DFT results

| formula | space group | case | functional | remark | result |
|---|---|---|---|---|---|
| amorphous HfO2 with 6.7 OH per nm² | - | reaction OH* + Si(nBu)(OH)3 → C4H11O3Si* + H2O (Si(nBu)(OH)3 = butyltrihydroxysilane), 1.19 nm² cell, gas at 10 Pa | transition-state theory on ωB97M-V//r²SCAN+rVV10 | r2SCAN+rVV10 missed its lab check on sticking probabilities; a lower path may exist; one patch of a glass that a learned potential made; with estimated vibrations | Arrhenius activation energy for reaction from the adsorbed state (250 °C) 0.41 eV; log10 k$_{fwd}$ (k$_{fwd}$ in s⁻¹, adsorbed reactant) at 250 °C 8.8; log10(k_−1/s⁻¹) for the reverse step at 250 °C 6.2; log10 of the reactive sticking coefficient at 250 °C 0.0 |
| additional C atom in a-Ti$_{42}$Si$_{8}$N$_{50}$ | - | in one cell, at the highest saddle of the easiest endless path, with nearby atoms N 1.86, Ti 1.98, Ti 2.00, Ti 2.10, Ti 2.50 Å away, without zero-point energy | PBEsol on rescaled r²SCAN geometries | not checked against measurements; the glass itself settled at a saddle, which makes this unsure; for H in metallic glasses such barriers are mostly above the measured ones; a learned potential made the glass | activation energy of permeation (per atom, from diamond) 3.23 eV; activation energy for diffusion Q$_{d}$ 3.48 eV |
| α-quartz SiO$_{2}$ | P3$_{2}$21 | C–Cu complex ($\mathrm{C_{O}}$–$\mathrm{Cu_{i}}$), charge 0, spin 1/2, about C1 symmetry, nucleus: O with 2 Si at 1.61 Å, 3.36 Å from the atom with the most spin | HSE06 | - | isotropic ¹⁷O HFCC -4.18 MHz; uniaxial hyperfine constant b of the oxygen-17 nucleus (A∥ = a + 2b) -0.95 MHz; oxygen-17 quadrupole coupling constant (QCC) -5.55 MHz; quadrupole asymmetry parameter 0.23; spin-up minus spin-down electron count in the atom's Voronoi cell 0.010 electrons; p contribution to the site's PAW-sphere spin magnetisation 0.003 electrons |
| the gas-phase dissociative electron attachment e⁻ + SnF4(CO) → SnF3(CO) + F⁻ | - | - | ωB97M-V//ωB97X-D3(BJ) | not checked against measurements | thermodynamic threshold (T = 0 K) 1.30 eV |